Calculated properties

Task: estimate the binary-encounter-Bethe (BEB) theory on G0W0 levels//ωB97X-D3(BJ) result for gaseous MoF5(SH) (name: pentafluoro(sulfanyl)molybdenum) (remark: not checked against measurements).
Answer: peak electron-impact total ionization cross section (TICS) 13.5 Å² and incident electron energy at maximum ionization cross section 102 eV